iron carbodiimide in R-3m, same cell size and shape as MnCN2
functional: WC
net magnetic moment μ: 0.00 Bohr magnetons per atom

SrCaMgN6C6O6 in R3
functional: DFT (PBEsol)
remark: doubtful
conduction-band effective mass: 1.93 m0

Hf3In3Al2 in P-62m
functional: DFT (r2SCAN)
mass density: 9.477 g cm⁻³
mean nearest-neighbour distance: 2.887 Å
unit cell dimension a: 7.644 Å
cell length c: 3.234 Å
mean bond length between the Hf site and its 12 nearest neighbours: 3.056 Å

Cd2SnS3 in Immm
functional: DFT (PBEsol)
near-Fermi-level density of states (DOS, window half-width ≈ 0.4 eV): 0.127 states/eV per atom
Hill-averaged shear modulus G_H: 32.02 GPa
modulus of elasticity (Hill average): 83.77 GPa
maximum phonon frequency at Γ (simulation cell): 243.9 1/cm
polycrystalline Poisson's ratio ν (Hill average): 0.308
isotropic aggregate V_P: 4.460 km/s

ordered Hf0.75Zr0.25GeSb in I4mm, under 1 GPa
functional: hybrid DFT (HSE06)
near-Fermi-level density of states (DOS, window half-width ≈ 0.4 eV): 0.273 states/eV per atom

LiIrS2 in R-3m
functional: vdW-DF-cx
calculated minimum direct energy gap: 1.109 eV

ZnAl4As4Se in R3m
functional: optB88-vdW
conduction-band effective mass: 0.12 m0

ordered Ga0.4Al0.6P0.2Sb0.8 in R3m, shear strain of +4.5% between the [0001] and [11-20] directions
functional: hybrid DFT (HSE06)
calculated minimum direct energy gap: 0.627 eV
strain-induced change in total energy: 5.551 meV/atom
stress in shear: 1.448 GPa

ordered NaIn0.5Ga0.5Se2 in I-4
functional: PET-MAD-S 1.6 (machine-learned potential)
bulk modulus K: 28 GPa

V2GaC in R3m
functional: WC
near-Fermi-level density of states (DOS, window half-width ≈ 0.2 eV): 0.534 states/eV per atom
average v_F: 3.198 10⁵ m/s

ScV2Al4 in I4/mmm
functional: SevenNet-0 (machine-learned potential)
formation energy per atom: -0.34 eV atom⁻¹

TiAlMoNi in Cmm2
functional: hybrid DFT (HSE06)
volume per atom: 14.0 Å³/atom

WC-type MoN in P-6m2, +0.75% shear strain between [1-100] and [11-20]
functional: DFT (r2SCAN)
lowest zone-center optical phonon frequency (negative if imaginary): 497.3 1/cm

Zr2AlC in R-3m
functional: PET-OMat-S (machine-learned potential)
remark: without LO-TO splitting
highest Γ-point phonon frequency: 565 1/cm

ordered Hf0.75Ti0.25Ir in Imm2, -1.5% (100) biaxial strain, out-of-plane dimension fixed
functional: MACE-MPA-0 (machine-learned potential)
remark: without LO-TO splitting
highest Γ-point phonon frequency: 237 1/cm

MgLaPd2Ga in I-4m2
functional: DFT (r2SCAN)
300 K lattice-scattering resistivity in the basal plane: 23.98 μΩ-cm
phonon-limited electrical resistivity ρ_c at room temperature: 40.95 μΩ-cm
electron-phonon coupling constant λ: 0.549
mean free path l_e of conduction electrons at room temperature: 4.930 nm